Simulation summary

r2SCAN predicts that tantalum vanadium tungsten nitride (TaVWN₃) [Amm2, no. 38] (uniaxial strain ε = +1.2% along [001]) has a lattice parameter a of 2.803 Å, a lattice constant b of 2.854 Å, a unit cell dimension c of 14.98 Å, a crystal density of 12.69 g cm⁻³, an average nearest-neighbor distance of 2.159 Å and a minimum first-shell distance around Ta of 2.168 Å.

rev-vdW-DF2 gives ordered Sn₀.₇₅Ge₀.₂₅O [Cm, no. 8] (at a pressure of 2 GPa) a conduction-band effective mass of 0.31 m0.